First-principles data

compound	system	method	PAW-sphere p spin population of the atom [electrons]
alpha-Al$_{2}$O$_{3}$	Si–Ca complex (Si$_{Al}$–Ca$_{Al}$), charge +1, spin 1/2, about C1 symmetry, nucleus: O with 4 Al at 1.87 to 2.18 Å and 1 O at 2.12 Å, with the most spin	HSE06 hybrid DFT	0.425